First-principles data

tetragonal Ac$_2$HfN$_2$S$_2$ (space group I4/mmm) | DFT-PBEsol (remark: without LO-TO splitting) | top zone-centre optical mode 532 cm-1
cubic CsHg (space group Pm$\bar{3}$m) | DFT (LDA) | D(E) averaged from about 0.2 eV below to about 0.2 eV above E$_F$ 1.200 states/eV per atom | ⟨v$_F$⟩ 4.615 10⁵ m/s
tetragonal Zr$_2$CoPtCu$_2$Ga$_2$ (space group P$\bar{4}$m2) | DFT-r2SCAN (remark: doubtful: the cell is unstable against strain in DFT) | elastic stiffness constant C$_{11}$ 176.7 GPa | elastic stiffness constant C$_{12}$ 156.7 GPa | elastic stiffness constant C$_{13}$ 154.2 GPa | elastic stiffness constant C$_{33}$ 181.1 GPa | elastic stiffness constant C$_{44}$ -39.80 GPa
RbK2Cu3Bi2 intermetallic (space group R-3m, No. 166) | DFT (LDA) | calculated minimum direct energy gap 1.142 eV
monoclinic WHf$_3$S$_4$Se$_4$ (space group Cc) | DFT-r2SCAN | enthalpy of formation -1.31 eV/atom
tetragonal MgTaNi$_2$ (space group P4/mmm) | SevenNet-l3i5 (machine-learned potential) | enthalpy of formation -0.24 eV/atom
C12H12S4 (space group P21/c), at 3 GPa | DFT (LDA) | calculated bandgap energy 0.85 eV
tetragonal MnIrCoAl (space group P4/nmm), +1.6% uniaxial deformation along [001] | MS-B86bl | magnetization M 1.08 μB/atom
triclinic C$_7$H$_{10}$Se$_5$ (space group P1) | GAM | one-third of the trace of the high-frequency dielectric tensor 4.101 | zero-frequency electronic refractive index (directional average) 2.025
rhombohedral Mg$_2$In$_3$ (space group R$\bar{3}$m), biaxial ε$_∥$ = -3%, (11$\bar{2}$0) plane | SevenNet-0 (machine-learned potential) | volume per atom 24.6 Å³ per atom
monoclinic Cs$_6$GaBAs$_4$ (space group C2) | DFT-r2SCAN | volume per atom 42.7 Å³ per atom
trigonal Co$_3$Pt$_4$Cu$_5$ (space group P3m1) | DFT-PBEsol | elastic stiffness constant C$_{13}$ 134.1 GPa | elastic stiffness constant C$_{33}$ 332.8 GPa | elastic stiffness constant C$_{44}$ 50.55 GPa | largest atomic spin magnetic moment 1.840 Bohr magnetons | isotropic Poisson ratio (VRH) 0.336 | polycrystalline longitudinal sound velocity 4.832 km/s
monoclinic Co$_2$Nb$_3$Ge$_4$ (space group C2/m) | DFT-HSE06 | calculated bandgap energy 0.00 eV
orthorhombic InGa$_4$Sb$_2$As$_3$ (space group Imm2) | DFT-HSE06 | calculated bandgap energy 0.43 eV
orthorhombic Co$_3$NiAl$_6$ (space group Amm2) | DFT-HSE06 (remark: doubtful: it includes the strain energy of another functional's geometry) | enthalpy of formation -0.51 eV/atom
monoclinic C$_6$Cl$_4$O$_2$ (space group P2$_1$/c) | HLE16 (remark: doubtful) | CBM effective mass 4.63 mₑ